formula  space group  case  theory  remark  result
hydroxylated hexagonal La₂O₃(0001) (10.0 OH/nm²)  -  B atom (in B2H6; bonded to 4 H) of reacted B2H6 (rearranged), coverage 0.83 per nm²  HSE06 ΔSCF on r²SCAN+rVV10 geometries  its lab check passed, but had no case like this; one of several forms of this termination; the surface is metastable, as it has a lower form; other products may be lower; a little less sure, as it converged slowly  BE(B 1s) relative to E_vac of the surface prior to adsorption (single-line experimental calibration) 191.94 eV
Mg_3 cluster on α-cristobalite SiO₂(101) (2.4 OSiMe3/nm², 2.4 OH/nm²)  -  unreacted with the surface  DFT-PBEsol  the same calculation in r2SCAN+rVV10 missed its lab check; may include a change of the surface itself; an atom lies within the surface; the flat form isn't level  energy of the heaped or upright form relative to the flat-lying form -0.21 eV
H-terminated Ge(110) (one H per top Ge atom) with 4.4 H per nm² replaced by Cl  -  removal of one surface atom as GeCl(g), 1.36 nm² cell  r²SCAN+rVV10  not checked against measurements; an upper bound  lowest removal energy found among the sites, with any ligands supplied by the surface 4.50 eV
bare AlN(101̄0) surface  -  O atom (in C12H10Co2O6; bonded to C; 2.8 Å above the adsorbate-free surface's top heavy atom) of reacted dicobalt hexacarbonyl tert-butylacetylene (rearranged), coverage 0.59 per nm²  PBEsol ΔSCF on r²SCAN+rVV10 geometries  not checked against measurements; other products may be lower; less sure, as electrons probably drifted into a level that the hole pulls down  core-level O 1s binding-energy shift (relative to O bonded to C in gaseous CCTBA) -1.33 eV
Cu (copper)  Fm3̄m  substitutional Zr-F pair (both on Cu sites), 108-site supercell  RPBE on rescaled r²SCAN geometries  not checked against measurements; the interaction reaches far, so further shells and periodic images may matter; only an order of magnitude, with no vibrational entropy  equilibrium log₁₀[c_pair/(c_1 c_2)] in dilute solution at 100 °C (c_1 and c_2 for unpaired atoms, all concentrations per host atom) 12.6; equilibrium log₁₀[c_pair/(c_1 c_2)] in dilute solution at 400 °C (c_1 and c_2 for unpaired atoms, all concentrations per host atom) 7.0
t-Hf₀.₅Zr₀.₅O₂ (110) slab in vacuum (P42/nmc, 6 cation layers)  -  indexed on a 3.6 × 3.6 × 5.2 Å cell, Hf and Zr in alternate planes, with 2 × (O added as a peroxide) on each face per 26 Å² cell  r²SCAN+rVV10  not checked against measurements; it may have no barrier to the lower form; only metastable  σ_surf along the 5.06 Å cell vector (tension-positive convention) 7.80 N/m; surface stress ⊥ 5.06 Å cell edge (+ tensile, − compressive) 8.38 N/m; magnitude of the surface shear stress along the 5.06 Å cell edge 0.01 N/m
wurtzite GaN  P63mc  P on N's site next to a vacancy of Ga, charge -3, Cs symmetry, local vibrational mode: the 3rd highest of 3, in a phonon gap  RPBE at r²SCAN's lattice  its lab check passed, but had no case like this  vibrational frequency in the harmonic approximation 393 cm⁻¹
otherwise H-covered InN(0001)-(2×2) N-adatom surface  -  reaction SiH3* + H* → SiH4(g) (recombinative desorption) at an adatom and the nearest rest atom (N-SiH3 and In-H), 1.30 nm² cell  r²SCAN+rVV10  the reference surface relaxed to a lower form  transition-state interatomic distance of the Si–H bond made in the reaction 1.50 Å; TS bond length of the N–Si bond that is cleaved 2.76 Å; TS bond length of the In–H bond that is cleaved 2.87 Å; lower bound on the imaginary mode frequency at the first-order saddle point 44 cm⁻¹
Cl/1T-ZrS₂ monolayer (single adatom)  -  -  transition-state theory on rev-vdW-DF2  the same calculation in r2SCAN+rVV10 missed its lab check on barriers; the prefactor is assumed, and may be tenfold off  per-path rate constant for hopping in the lowest-barrier direction at 25 °C 4.7e+06 s⁻¹; per-path rate constant for hopping in the lowest-barrier direction at 100 °C 1e+08 s⁻¹; per-path rate constant for hopping in the lowest-barrier direction at 250 °C 3.5e+09 s⁻¹; per-path rate constant for hopping in the lowest-barrier direction at 400 °C 2.7e+10 s⁻¹
Si(100)-(2×1), with one H on each dimer atom  -  band of the C-C stretch of CH3 bonded to C (the lower in wavenumber of 2 such; 2 modes per cell) at the reacting site after the step Si-H* + Ir(acac)3 → Si-Ir(acac)2* + Hacac, 1.2 nm² cell  DFT-PBEsol  the product may have lower forms  mean bond distance of the stretching bonds 1.497 Å
InGaZnO4  P2/m  W on In's site next to Zn on Ga's site, Ga and Zn ordered in rows, charge +1, spin 1/2, on the In site with 6 O at a mean 2.19 Å, about C1 symmetry, nucleus: Ga with 5 O at 1.84 to 2.12 Å, 3.63 Å from the atom with the most spin  r²SCAN on HSE06 geometries  the isotropic part lacks core polarization; in a test radical the isotropic part was over 25% off the all-electron value  Fermi contact term for ⁶⁹Ga 40.6 MHz; dipolar hyperfine coupling T(⁶⁹Ga) (A∥ = A_iso + 2T) 1.74 MHz
beta-gallium(III) oxide  -  zinc-for-gallium substitution adjacent to lithium at an interstitial site, charge 0, on the Ga site with 6 O at 1.94 to 2.07 Å, atom: Li with 4 O at 1.81 to 2.11 Å, 1 Zn at 2.25 Å and 1 Ga at 2.33 Å, part of the defect  PBEsol ΔSCF on r²SCAN geometries  such values missed their lab check, which had only other elements  Li 1s core-level binding energy shift relative to substitutional Li on the Ga site in charge state -2 1.25 eV
clean monoclinic HfO₂(1̄11) surface  -  C atom (bonded to O and Co, and to O of the surface) of intact adsorbed CoCp(CO)2, coverage 0.76 per nm²  r²SCAN ΔSCF on r²SCAN+rVV10 geometries  its lab check passed, but had no case like this; less sure, as electrons probably drifted into a level that the hole pulls down  BE(C 1s) relative to E_vac of the surface prior to adsorption (single-line experimental calibration) 292.12 eV
In-Zn-O in the amorphous phase (In:Zn at. ratio 1:2)  -  Zn atom (neighbours O at 1.98, 2.01 and 2.13 Å; H at 1.66 Å; nearest metal In at 2.72 Å; 1.66 Å from the defect) at an O vacancy with one H 2.5 Å away (charge -1; as H on metal; the missing O was bonded to 1 In and 3 Zn; the metals nearest to the vacant site are In at 1.6 Å, Zn at 1.8 Å, Zn at 1.8 Å, Zn at 2.1 Å and In at 3.4 Å)  LAK ΔSCF on r²SCAN geometries  not checked against measurements; a learned potential made the glass; it may ionize in a larger cell; metals trap two of the electrons, and in HSE06 such forms are almost never as stable as charge +1; without the cell's charged background, about 0.2 eV higher per unit of positive charge  Zn 2p core-level shift (CLS) from the mean Zn binding energy in the pristine film -0.08 eV
pristine (0001) facet of β-phase Si₃N₄  -  surface Si atom (bonded to 3 N, and to N of the adsorbate; 0.2 Å below the adsorbate-free surface's top heavy atom; Si-N 1.73 to 1.76 Å, Si-adsorbate N 1.85 Å) beside intact adsorbed Ta(NMe2)5, coverage 0.67 per nm²  r²SCAN on r²SCAN+rVV10 geometries  the surface is metastable, as it has a lower form; at best metastable, as a reacted form is lower  ground-state Bader charge of Si 3.04 e; Q_Bader of Si (final state, incl. core-hole charge) 2.88 e
GaP (gallium phosphide)  -  gold-for-gallium substitution, charge +1, spin 3/2, about Td symmetry, nucleus: Au with 4 P at 2.42 Å, part of the defect and with the most spin  PBEsol on HSE06 geometries  transition-metal guests' couplings missed their lab check; the ground state is unsure; a mean over unlike nuclei or directions; not a gapped ground state in this method; the orbital term is left out, and may be large  isotropic HFCC of gold-197 -22.3 MHz; dipolar part T of the ¹⁹⁷Au hyperfine coupling (A∥ = a_iso + 2T) 0.00 MHz